Computed values

Q: What does r²SCAN give for BaRh2Cu [R-3m]?
A: The elastic shear modulus is 35 GPa and the Young's modulus is 95 GPa.

Task: estimate the r²SCAN result for CeMn₂Si₂C [P4/mmm].
Answer: B0 123 GPa

Task: estimate the r²SCAN result for the Ir₂HfIn (112) surface [I4/mmm].
Answer: work function φ 4.40 eV

Q: What does r²SCAN give for La₁₂Ni₆Ga [Im3̄]?
A: The net spin moment is 0.00 μB/atom.

Q: What does r²SCAN give for MnCoB₃ [Cmcm]?
A: The B0 is 253 GPa.

Q: What does r²SCAN+U give for α-vanadium pentoxide [Pmmn]?
A: The D_calc is 3.38 g/cc and the decomposition energy (negative if stable) is 11 meV atom⁻¹.
Experiment gives it a density of 3.4 g/cm³ (given as relative density).

Q: What does HSE06 give for Ag₂CuPS₄ [I4̄]?
A: The calculated Eg (direct) is 2.48 eV.

Q: What does r²SCAN+DMFT at 600 K with U = 9.2 eV and a fixed double counting give for MgNi₂P₄ [Fddd] (u: 9.2, double counting: fixed, bands: r2scan, kelvin: 600)?
A: The magnetic-ion character at the poorer band edge in DMFT, set to 0 if gapless or if a wide band determines the gap is 0.00 %.

Task: estimate the r²SCAN result for MnCo5Ga4 [P4/mmm].
Answer: highest magnetic moment on any atom 3.30 μB, magnetization 0.48 T, absolute spin polarisation at the Fermi level 11 % and energy advantage of parallel spin alignment over the best alternative arrangement 6 meV per magnetic atom

Q: What does r²SCAN give for Zr5Si3H [P63/mcm]?
A: The E_f is -0.82 eV/atom.

Task: estimate the r²SCAN result for the Zr₂TiC₂ (101̄) surface [C2/m].
Answer: work function φ 3.38 eV

Task: estimate the r²SCAN result for CaAg₂GeSe₄ [P4̄2m].
Answer: B0 45 GPa

Q: What does HSE06 give for barium zincate (BaZnO₂) [P3₁21]?
A: The calculated Eg (direct) is 4.00 eV.

Task: estimate the r²SCAN result for YPt2 [Imma].
Answer: net spin moment 0.00 μB/atom

Task: estimate the r²SCAN result for FeAl [Pm-3m] (no spin).
Answer: D_calc 6.00 g/cc, cohesive energy per atom 4.20 eV/atom and total density of states (TDOS) at EF 1.361 per eV per atom
Measurements on FeAl (Pm-3m) find a density of 5.56 g/cm³.

Q: What does r²SCAN give for CsGd₂CuTe₄ [C2/m]?
A: The B0 is 28 GPa.